Calculated properties

With transition-state theory on optB88-vdW//r2SCAN+rVV10, we obtain for the reaction Mo(MeCp)(CO)2(NO) → Mo(MeCp)(CO)(NO)* + CO (Mo(MeCp)(CO)2(NO) = dicarbonyl(methylcyclopentadienyl)(nitrosyl)molybdenum) on non-crystalline Si3N4 with 4.3 surface NH2 and 4.3 surface NH per square nanometer (1.16 nm² cell, gas at 10 Pa) (remark: r2SCAN+rVV10 missed its lab check on sticking probabilities; its edge-sharing tetrahedra may be unusually reactive; one patch of a glass that a learned potential made; the slab has a lower form) an Arrhenius activation energy referenced to the adsorbed state at 250 °C of 1.25 eV, a log10 of the first-order rate constant for reaction of the adsorbed species, in s⁻¹, at 250 °C of 0.5, a log10 of the reverse rate constant in s⁻¹ at 250 °C of 7.3 and a log10 of the reaction probability at 250 °C of -9.0.
With transition-state theory on r2SCAN+rVV10, we obtain for the reaction Mo(PhEt)2 → C16H19Mo* + H* (by C-H scission; Mo(PhEt)2 = bis(ethylbenzene)molybdenum) at a full inhibitor layer of bis(dimethylamino)dimethylsilane (bound by SiMe2(NMe2)2 → SiC4H12N* + C2H6N*; 1.3 per nm²), less one molecule per cell, on bare W(110) (1.48 nm² cell, gas at 10 Pa) (remark: not checked against measurements; crowded by its periodic images; with estimated vibrations) an Arrhenius activation energy referenced to the adsorbed state at 250 °C of 0.47 eV, a log10(A / s⁻¹) for the reaction from the adsorbed state at 250 °C of 13.1 and a log10 of the first-order rate constant for reaction of the adsorbed species, in s⁻¹, at 250 °C of 8.6.
Calculations on the reaction Ru(dmpd)2 → C14H21Ru* + H* (by C-H scission; Ru(dmpd)2 = bis(2,4-dimethylpentadienyl)ruthenium) at a full inhibitor layer of acetic acid (bound by AcOH → C2H3O2* + ½ H2; 7.6 per nm²), less one molecule per cell, on bare Ru(0001) (1.57 nm² cell, gas at 10 Pa) with transition-state theory on optB88-vdW//r2SCAN+rVV10 (remark: not checked against measurements; with estimated vibrations) yield an Arrhenius activation energy referenced to the adsorbed state at 250 °C of 1.79 eV, a log10 of the first-order rate constant for reaction of the adsorbed species, in s⁻¹, at 250 °C of -4.9 and a log10 of the reaction probability at 250 °C of -17.7.
With transition-state theory on optB88-vdW//r2SCAN+rVV10, we obtain for the reaction O-H* + TiBr4 → O-TiBr3* + HBr on methylated amorphous SiO2 with 2.8 Si-CH3/nm² and 1.4 OH/nm² (model of SiOCH) (1.45 nm² cell, gas at 10 Pa) (remark: r2SCAN+rVV10 missed its lab check on sticking probabilities; one patch of a glass that a learned potential made; the slab may have a lower form) an Arrhenius activation energy referenced to the adsorbed state at 250 °C of 0.34 eV, a log10 of the first-order rate constant for reaction of the adsorbed species, in s⁻¹, at 250 °C of 9.6, a log10 of the reverse rate constant in s⁻¹ at 250 °C of 6.5 and a log10 of the reaction probability at 250 °C of -2.7.
With transition-state theory on r2SCAN+rVV10, we obtain for the reaction [C5H7O2]* + Ru(EtCp)2 → EtCp* + [C5H7O2]Ru(EtCp)* (Ru(EtCp)2 = bis(ethylcyclopentadienyl)ruthenium) at a full inhibitor layer of acetylacetone (enol) (bound by Hacac → C5H7O2* + ½ H2; 3.4 per nm²) on pristine TiN(100) (1.78 nm² cell, gas at 10 Pa) (remark: not checked against measurements; a structure isn't fully relaxed; a surface atom is drawn up, over an unknown barrier; from a constrained structure, not a true saddle; its electronic state is in doubt; with estimated vibrations) an Arrhenius activation energy referenced to the adsorbed state at 250 °C of 7.77 eV, a log10(A / s⁻¹) for the reaction from the adsorbed state at 250 °C of 13.5, a log10 of the first-order rate constant for reaction of the adsorbed species, in s⁻¹, at 250 °C of -61.3 and a log10 of the reaction probability at 250 °C of -74.8.
Calculations on the reaction O-H* + PH2(tBu) → O-PH(tBu)* + H2 (PH2(tBu) = (tert-butyl)phosphine) on amorphous Al2O3 with 7.2 OH per 100 Å² of surface (1.11 nm² cell, gas at 10 Pa) with transition-state theory on r2SCAN+rVV10 (remark: this method missed its lab check on sticking probabilities; a lower path may exist; one patch of a glass that a learned potential made; the slab has a lower form; with estimated vibrations) yield an Arrhenius activation energy referenced to the adsorbed state at 250 °C of 2.38 eV, a log10(A / s⁻¹) for the reaction from the adsorbed state at 250 °C of 11.6, a log10 of the first-order rate constant for reaction of the adsorbed species, in s⁻¹, at 250 °C of -11.3, a log10 of the reverse rate constant in s⁻¹ at 250 °C of -7.0 and a log10 of the reaction probability at 250 °C of -20.6.
Calculations on the reaction O-H* + Ru(EtCp)2 → O-Ru(EtCp)* + EtCpH (Ru(EtCp)2 = bis(ethylcyclopentadienyl)ruthenium) at a full inhibitor layer of acetylacetone (enol) (bound by Hacac + OH* → C5H7O2* + H2O; 3.0 per nm²) on hydroxylated (-111) surface of monoclinic ZrO2, with 4.5 bridging OH groups per nm² (1.33 nm² cell, gas at 10 Pa) with transition-state theory on HSE06-D3(BJ)//r2SCAN+rVV10 (remark: not checked against measurements; from a constrained structure, not a true saddle; with estimated vibrations) yield an Arrhenius activation energy referenced to the adsorbed state at 250 °C of 5.67 eV, a log10 of the first-order rate constant for reaction of the adsorbed species, in s⁻¹, at 250 °C of -42.1 and a log10 of the reaction probability at 250 °C of -54.7.
With transition-state theory on ωB97M-V//r2SCAN+rVV10, we obtain for the reaction Ru(tmm)(CO)3 → Ru(tmm)(CO)2* + CO (Ru(tmm)(CO)3 = tricarbonyl(trimethylenemethane)ruthenium) at a full inhibitor layer of bis(dimethylamino)dimethylsilane (bound by SiMe2(NMe2)2 + H* → SiC4H12N* + C2H7N; 1.7 per nm²) on amorphous HfO2 with 6.7 OH per 100 Å² of surface (1.19 nm² cell, gas at 10 Pa) (remark: not checked against measurements; one patch of a glass that a learned potential made; with estimated vibrations) an Arrhenius activation energy referenced to the adsorbed state at 250 °C of 1.68 eV, a log10 of the first-order rate constant for reaction of the adsorbed species, in s⁻¹, at 250 °C of -3.0, a log10 of the reverse rate constant in s⁻¹ at 250 °C of 11.3, an E_a,des of the gaseous product at 250 °C (Arrhenius) of 0.20 eV, a lg(k_des/s⁻¹) for gaseous product desorption, T = 250 °C of 12.0 and a log10 of the reaction probability at 250 °C of -15.6.
Calculations on the reaction SiMe3(NEt2) → C7H18NSi* + H* (by C-H scission; SiMe3(NEt2) = (diethylamino)trimethylsilane) on clean copper (111) surface (0.88 nm² cell, gas at 10 Pa) with transition-state theory on optB88-vdW//r2SCAN+rVV10 (remark: r2SCAN+rVV10 missed its lab check on sticking probabilities) yield an Arrhenius activation energy referenced to the adsorbed state at 250 °C of 0.61 eV, a log10 of the first-order rate constant for reaction of the adsorbed species, in s⁻¹, at 250 °C of 6.9, a log10 of the reverse rate constant in s⁻¹ at 250 °C of 12.5 and a log10 of the reaction probability at 250 °C of -3.0.
With transition-state theory on r2SCAN+rVV10, we obtain for the reaction Mo(CO)6 → Mo(CO)5* + CO* at a full inhibitor layer of 2,2,6,6-tetramethyl-3,5-heptanedione (enol) (bound by Hthd → C11H19O2* + ½ H2; 1.3 per nm²) on clean molybdenum (110) surface (1.54 nm² cell, gas at 10 Pa) (remark: not checked against measurements; from a constrained structure, not a true saddle; the rate leaves out the wait in a deeper state, so may be far too fast; the top may be a constrained point on the way into the layer; with estimated vibrations) an Arrhenius activation energy referenced to the adsorbed state at 250 °C of 0.16 eV, a log10(A / s⁻¹) for the reaction from the adsorbed state at 250 °C of 13.5, a log10 of the first-order rate constant for reaction of the adsorbed species, in s⁻¹, at 250 °C of 11.9, a log10 of the reverse rate constant in s⁻¹ at 250 °C of -28.9 and a log10 of the reaction probability at 250 °C of -1.8.